First-principles data

With a study of an altermagnet's splitting in HSE06 (with r2SCAN+U+rVV10's k-mesh correction), we obtain for Ni2MnCl6 in Pnnm a mean altermagnetic splitting in HSE06 of 0.063 eV.
Calculations on YCuS2 in P212121 with r2SCAN+rVV10 yield a formation energy of -1.6 eV/atom.
With hybrid DFT (HSE06), we obtain for Na2PtC2 in P-3m1 a calculated least direct gap of 0.99 eV.
With DFT (r2SCAN), we obtain for LiCeMgAu in P4/nmm a volume of 23 Å³/atom.
With hybrid DFT (HSE06), we obtain for KOCN in Ima2 a calculated least direct gap of 6.47 eV.
With r2SCANh, we obtain for CsNaCu6S4 in P1 a formation energy of -0.6 eV/atom.
With DFT (PBE), we obtain for La4Zr3O12 in P1 a volume of 15 Å³/atom.
With DFT (r2SCAN), we obtain for PbCu(OH)4·H2O in P1 a volume of 12 Å³/atom.
With DFT (r2SCAN), we obtain for CsEu2Nb3O10 in P4/mmm (remark: the magnetic order is undecided) a largest atomic moment of 6.63 μB, a magnetisation of 0.66 T, a size of the spin polarisation at Fermi level of 88 % and a lead of parallel spins over the best other order of 2 meV per magnetic atom.
With PBEsol against the same mixture, we obtain for double perovskite Ba2ScNbO6 (compare: mixture) an energy in PBEsol above the mixture of its competing phases of -83 meV per atom.
Calculations on Ca4GaGe in P4/mmm with DFT (r2SCAN) yield a volume of 32 Å³/atom.
Calculations on CaTiBi in P4/nmm with DFT (r2SCAN) yield a largest atomic moment of 1.27 μB, a magnetisation of 0.00 T, a size of the spin polarisation at Fermi level of 0.0 % and a lead of parallel spins over the best other order of -65 meV per magnetic atom.